DFT results

BEEF-vdW gives Mg₄HfAg₅(101) (space group P4/mmm, No. 123) (12.5 Å thick film) (remark: doubtful: it includes the strain energy of another functional's geometry) a surface energy of 1.11 J/m2. DFT-LDA gives MnFeB₂(010) (space group Amm2, No. 38) (8.7 Å thick film) a work function of 4.36 eV. LAK predicts that dihafnium silicide (space group I4/mcm, No. 140) has a density of states within about 0.4 eV of the Fermi level of 0.358 states/eV per atom. SevenNet-0 (machine-learned potential) gives substitutional titanium on the iron site (TiFe) (15-fold site) in Fe₅Si₃ (space group P6₃/mcm, No. 193) (1 out of 20) a substitution energy of -1.64 eV. PET-MAD-S 1.6+D3(BJ) (machine-learned potential) gives SrCa₄S₅ (space group C2/m, No. 12) a formation energy of -2.57 eV/atom. HSE06 hybrid DFT predicts that Co₆Ga₅Al(010) (space group Cmmm, No. 65) (12.0 Å thick film) has a density of states within about 0.2 eV of the Fermi level of 0.298 states/eV per atom. DFT (PBEsol) gives Ni₆In₂N (space group Fm3̄m, No. 225) a bulk modulus of 182 GPa. r2SCAN meta-GGA predicts that substitutional beryllium on the bismuth site (BeBi) in Bi₂Ge₃O₉ (space group P6₃/m, No. 176) (1 out of 4) has a lattice constant a of 6.943 Å, a lattice constant c of 9.997 Å, a mean distance from the doped site to its 3 nearest neighbours of 1.556 Å and a change in volume per atom of -0.592 %. HSE06 hybrid DFT gives neutral barium on the yttrium site (BaY) in BaYMn₄P₄ (space group P4/mmm, No. 123) (40-atom cell, μi = μi(pure element)) (remark: doubtful: it includes the strain energy of another functional's geometry) a formation energy of 3.84 eV. r2SCAN meta-GGA gives a neutral Ga interstitial in TaZn2Ga4 (space group I4/mmm) (28-atom cell) a density of states within about 0.4 eV of the Fermi level of 0.331 states/eV per atom. r2SCAN+SOC gives Sc substituting for Y in YNiAl5 (space group P4/mmm) (1 in 4) a density of states within about 0.4 eV of the Fermi level of 0.302 states/eV per atom. DFT-LDA predicts that a neutral Sn vacancy in SnSi4C (space group Imm2) (30-atom cell, from the pure elements) (remark: doubtful: it includes the strain energy of another functional's geometry) has a formation energy of 1.28 eV.